Simulation summary

formula & symmetry & case & method & remark & result \\
\hline
Zr$_{3}$Mo$_{3}$Si$_{2}$ & R32, No. 155 & - & PBE & - & density of states within about 0.2 eV of the Fermi level 1.062 states/eV per atom \\
CoTi & Pm$\bar{3}$m, No. 221 & - & PBEsol & - & density of states within about 0.2 eV of the Fermi level 1.009 states/eV per atom; spin polarisation near the Fermi level 22.28 %; largest spin moment on one atom 0.821 μB \\
Ba2FeTaO6 & P4/mmm & -4.5% uniaxial strain along [110] & LDA+U & not the ground state & density of states within about 0.2 eV of the Fermi level 0.086 states/eV per atom; spin polarisation near the Fermi level -44.80 %; largest spin moment on one atom 4.130 μB \\
FeCoMn$_{2}$ & Fm$\bar{3}$m, No. 225 & - & PBEsol & - & density of states within about 0.2 eV of the Fermi level 0.989 states/eV per atom; mean Fermi velocity 2.676 10⁵ m/s; spin polarisation near the Fermi level 76.04 %; largest spin moment on one atom 2.275 μB \\
Sr2MgOsO6 & Fm-3m & - & PBE & - & density of states within about 0.2 eV of the Fermi level 0.356 states/eV per atom; spin polarisation near the Fermi level 74.13 %; largest spin moment on one atom 0.831 μB \\
rock-salt hafnium nitride & - & - & PBE+SOC & - & density of states within about 0.2 eV of the Fermi level 0.298 states/eV per atom; mean Fermi velocity 10.81 10⁵ m/s \\
NbNiSi$_{4}$ & F222, No. 22 & at 6 GPa & optB88-vdW & - & density of states within about 0.2 eV of the Fermi level 0.711 states/eV per atom \\
Cu$_{3}$Ni$_{3}$In$_{2}$Sb$_{2}$ & Pmm2, No. 25 & -3.6% biaxial strain in the (001) plane & PBEsol & doubtful: the k-mesh, or the interpolation on it, may be too coarse & density of states within about 0.2 eV of the Fermi level 0.347 states/eV per atom \\
ordered Ta$_{0.75}$Nb$_{0.25}$C & C2/m, No. 12 & -0.8% uniaxial strain along [010] & WC & - & density of states within about 0.2 eV of the Fermi level 0.340 states/eV per atom \\
Sb2Ga2PAs3 & Cm & - & PBEsol & doubtful & density of states within about 0.2 eV of the Fermi level 0.105 states/eV per atom \\
Ti$_{3}$Mn$_{3}$Sn$_{2}$ & P$\bar{6}$m2, No. 187 & - & PBEsol & doubtful & density of states within about 0.2 eV of the Fermi level 1.298 states/eV per atom; spin polarisation near the Fermi level -20.79 %; largest spin moment on one atom 2.542 μB \\
AlCu & P4/mmm, No. 123 & - & PBE & - & density of states within about 0.2 eV of the Fermi level 0.320 states/eV per atom \\